Crystal	Space group	Functional	Remark	Enthalpy of mixing ΔH_mix from the Cm end members In5GaN2As4 and Al5GaN2As4 [meV/atom]
ordered AlIn1.5Ga0.5NAs2	Cm, no. 8	DFT (r2SCAN)	doubtful: the cell and its end members may not have kept one structure	87.74